First-principles data

Al2BiSb (aluminum bismuth antimonide) [I-42d] by G0W0@r²SCAN (with r²SCAN's spin-orbit coupling added) => calculated lowest direct G₀W₀ quasiparticle gap including SOC 1.06 eV, lowest direct bandgap relative to the fundamental bandgap (one-shot GW with spin-orbit interaction) 0.00 eV